MACE-MPA-0 (machine-learned potential) predicts that trigonal Cd<sub>2</sub>Hg<sub>2</sub>SeTe<sub>3</sub> (space group #156) has an elastic constant C<sub>44</sub> of 10.41 GPa, a VRH Poisson's ratio of 0.343, a v<sub>L</sub> (polycrystal) of 2.828 km s⁻¹, a v<sub>t</sub> (polycrystal) of 1.383 km s⁻¹ and a θ<sub>D</sub> from elastic constants of 140.8 K.
r2SCAN meta-GGA gives hexagonal AsHgSr (space group #187) (at the lattice parameters of SrAuAs) an elastic constant C<sub>44</sub> of 33.18 GPa.
SevenNet-l3i5 (machine-learned potential) predicts that trigonal AsIn<sub>6</sub>N<sub>5</sub> (space group #157) has an elastic constant C<sub>44</sub> of 32.67 GPa, a VRH Poisson's ratio of 0.340, a Vickers hardness H<sub>V</sub> from an empirical formula of 5.528 GPa, a v<sub>L</sub> (polycrystal) of 4.833 km s⁻¹, a v<sub>t</sub> (polycrystal) of 2.379 km s⁻¹ and a θ<sub>D</sub> from elastic constants of 304.4 K.
PET-MAD-S 1.6 (machine-learned potential) predicts that tetragonal Ga<sub>7</sub>N<sub>5</sub>P<sub>2</sub> (space group #119) has an elastic constant C<sub>44</sub> of 104.5 GPa, a VRH Poisson's ratio of 0.273, a Vickers hardness H<sub>V</sub> from an empirical formula of 11.60 GPa, a v<sub>L</sub> (polycrystal) of 6.736 km s⁻¹, a v<sub>t</sub> (polycrystal) of 3.762 km s⁻¹ and a θ<sub>D</sub> from elastic constants of 523.0 K.
MACE-MPA-0 (machine-learned potential) predicts that trigonal Cd<sub>2</sub>SeTe<sub>3</sub>Zn<sub>2</sub> (space group #156) has an elastic constant C<sub>44</sub> of 12.93 GPa, a VRH Poisson's ratio of 0.331, a v<sub>L</sub> (polycrystal) of 3.365 km s⁻¹, a v<sub>t</sub> (polycrystal) of 1.692 km s⁻¹ and a θ<sub>D</sub> from elastic constants of 178.6 K.
MACE-MPA-0 (machine-learned potential) gives rhombohedral Al<sub>4</sub>As<sub>4</sub>TeZn (space group #160) (at the lattice parameters of ZnAl<sub>4</sub>As<sub>4</sub>Se) an elastic constant C<sub>44</sub> of 25.98 GPa, a VRH Poisson's ratio of 0.345, a v<sub>L</sub> (polycrystal) of 5.521 km s⁻¹, a v<sub>t</sub> (polycrystal) of 2.684 km s⁻¹ and a θ<sub>D</sub> from elastic constants of 313.9 K.
MACE-MPA-0+D3(BJ) (machine-learned potential) predicts that tetragonal Au<sub>2</sub>Cs<sub>3</sub>I (space group #123) has an elastic constant C<sub>44</sub> of 8.24 GPa, a VRH Poisson's ratio of 0.269, a v<sub>L</sub> (polycrystal) of 1.992 km s⁻¹, a v<sub>t</sub> (polycrystal) of 1.121 km s⁻¹ and a θ<sub>D</sub> from elastic constants of 108.1 K.
MACE-MPA-0 (machine-learned potential) gives hexagonal HfInPt (space group #189) an elastic constant C<sub>44</sub> of 65.50 GPa, a VRH Poisson's ratio of 0.341, a v<sub>L</sub> (polycrystal) of 3.881 km s⁻¹, a v<sub>t</sub> (polycrystal) of 1.905 km s⁻¹ and a θ<sub>D</sub> from elastic constants of 237.4 K.
r²SCAN+rVV10 predicts that tetragonal Al<sub>2</sub>FeHf<sub>2</sub>Ir<sub>2</sub>Mn (space group #115) (remark: doubtful) has an elastic constant C<sub>44</sub> of 111.3 GPa, an orbital moment m<sub>orb</sub> of the most strongly magnetic element of 0.011 μ_B, a VRH Poisson's ratio of 0.334, a v<sub>L</sub> (polycrystal) of 4.639 km s⁻¹, a v<sub>t</sub> (polycrystal) of 2.317 km s⁻¹ and a θ<sub>D</sub> from elastic constants of 312.4 K.
PET-OMat-S (machine-learned potential) predicts that rhombohedral Co<sub>9</sub>Hf<sub>2</sub>Ta (space group #166) has an elastic constant C<sub>44</sub> of 75.54 GPa, a VRH Poisson's ratio of 0.303, a v<sub>L</sub> (polycrystal) of 4.966 km s⁻¹, a v<sub>t</sub> (polycrystal) of 2.639 km s⁻¹ and a θ<sub>D</sub> from elastic constants of 376.6 K.
GFN1-xTB (tight binding) gives rhombohedral BGa<sub>2</sub>InP<sub>4</sub> (space group #160) an elastic constant C<sub>44</sub> of 33.61 GPa, a VRH Poisson's ratio of 0.323, a Vickers hardness H<sub>V</sub> from an empirical formula of 5.098 GPa, a v<sub>L</sub> (polycrystal) of 5.742 km s⁻¹, a v<sub>t</sub> (polycrystal) of 2.938 km s⁻¹ and a θ<sub>D</sub> from elastic constants of 357.2 K.
PET-OMat-S (machine-learned potential) gives Pt2Tl3 (space group P-3m1) an elastic constant C<sub>44</sub> of 22.97 GPa, a VRH Poisson's ratio of 0.392, a v<sub>L</sub> (polycrystal) of 2.652 km s⁻¹, a v<sub>t</sub> (polycrystal) of 1.116 km s⁻¹ and a θ<sub>D</sub> from elastic constants of 132.2 K.
MACE-MPA-0 (machine-learned potential) predicts that tetragonal Ag<sub>2</sub>GaS<sub>4</sub>Sc (space group #121) has an elastic constant C<sub>44</sub> of 19.07 GPa, a VRH Poisson's ratio of 0.391, a v<sub>L</sub> (polycrystal) of 4.198 km s⁻¹, a v<sub>t</sub> (polycrystal) of 1.773 km s⁻¹ and a θ<sub>D</sub> from elastic constants of 208.7 K.
MACE-MPA-0 (machine-learned potential) predicts that La3Ag2NiSn3 (space group P-62m) has an elastic constant C<sub>44</sub> of 37.41 GPa, a VRH Poisson's ratio of 0.310, a v<sub>L</sub> (polycrystal) of 3.549 km s⁻¹, a v<sub>t</sub> (polycrystal) of 1.863 km s⁻¹ and a θ<sub>D</sub> from elastic constants of 212.1 K.
SevenNet-l3i5 (machine-learned potential) gives trigonal AuPdSn<sub>2</sub> (space group #164) (at a pressure of 2 GPa) an elastic constant C<sub>44</sub> of 23.54 GPa, a VRH Poisson's ratio of 0.413, a v<sub>L</sub> (polycrystal) of 3.349 km s⁻¹, a v<sub>t</sub> (polycrystal) of 1.290 km s⁻¹ and a θ<sub>D</sub> from elastic constants of 156.2 K.
PET-OMat-S (machine-learned potential) gives tetragonal Co<sub>2</sub>Fe<sub>3</sub>Mn<sub>3</sub>Pt<sub>2</sub> (space group #99) an elastic constant C<sub>44</sub> of 108.4 GPa, a VRH Poisson's ratio of 0.345, a v<sub>L</sub> (polycrystal) of 4.838 km s⁻¹, a v<sub>t</sub> (polycrystal) of 2.355 km s⁻¹ and a θ<sub>D</sub> from elastic constants of 337.5 K.